Calculated properties

| compound | symmetry | case | method | result |
|---|---|---|---|---|
| PuI3 | Cmcm | sheet, 1 layer | rVV10 | ΔEf -1.49 eV/atom |
| rhombohedral BeCd2ZnS4 | R3m, no. 160 | - | r²SCAN | ΔEf -0.85 eV/atom |
| monoclinic NaGaAs | C2/m, no. 12 | (001) face, 7.1 Å film | PBEsol | surface formation energy 0.23 J/m^2 |
| cubic SrCaPt | F-43m, no. 216 | neutral missing platinum atom, 48-atom cell, from the pure elements | PET-OMat-S (machine-learned potential) | E_form 2.33 eV |